* Ru2CeSi2 (I4/mmm, no. 139), under biaxial strain of -0.5% in the (001) plane: SevenNet-0 (machine-learned potential) energy relative to the unstrained cell 0.671 meV/atom, mean in-plane stress, positive in tension -1.264 GPa
* WNbGeSi3 (Amm2, no. 38), under biaxial strain of +1.2% in the (100) plane: PET-OMat-S (machine-learned potential) energy relative to the unstrained cell 6.238 meV/atom, mean in-plane stress, positive in tension 5.402 GPa
* InMo2Zr2Te8 (Imm2, no. 44), under biaxial strain of -0.5% in the (001) plane: MACE-MPA-0 (machine-learned potential) energy relative to the unstrained cell 0.335 meV/atom, mean in-plane stress, positive in tension -0.379 GPa
* Cu8HfSrGe2 (Cmmm, no. 65), -2.4% (010) biaxial strain, out-of-plane dimension fixed: PBEsol (remark: doubtful) energy relative to the unstrained cell 17.45 meV/atom
* AlRuNb4C2 (P-3m1, no. 164), shear strain of +4.5% between the [0001] and [11-20] directions: PET-OMAD-S (machine-learned potential) energy relative to the unstrained cell 6.127 meV/atom, shear stress 3.147 GPa
* GeSi2N4 (Pm, no. 6), under biaxial strain of -1% in the (100) plane: PET-OMat-S (machine-learned potential) energy relative to the unstrained cell 2.921 meV/atom, mean in-plane stress, positive in tension -4.168 GPa
* NbTa5C6 (Pmmm, no. 47), under biaxial strain of -0.75% in the (001) plane: PBEsol energy relative to the unstrained cell 2.893 meV/atom, mean in-plane stress, positive in tension -5.573 GPa
* V4ZrN5 (Immm, no. 71), [100] axis strained uniaxially by -1.2%: r2SCAN (remark: doubtful) energy relative to the unstrained cell 1.850 meV/atom
* rutile tin dioxide (P4_2/mnm, no. 136), under biaxial strain of -2% in the (001) plane: rigid-ion Morse (force field) energy relative to the unstrained cell 12.62 meV/atom, mean in-plane stress, positive in tension -8.687 GPa
* In7PAs6 (R3, no. 146), under biaxial strain of +1.5% in the (11-20) plane: PBEsol energy relative to the unstrained cell 3.865 meV/atom, mean in-plane stress, positive in tension 1.506 GPa
* PtHfSi (Pnma, no. 62), under biaxial strain of +1% in the (001) plane: PBEsol energy relative to the unstrained cell 3.562 meV/atom, mean in-plane stress, positive in tension 3.558 GPa
* ZrSi3O8 (P3, no. 143), [0001] axis strained uniaxially by +1.6%: r2SCAN energy relative to the unstrained cell 1.966 meV/atom, uniaxial stress, positive in tension 2.353 GPa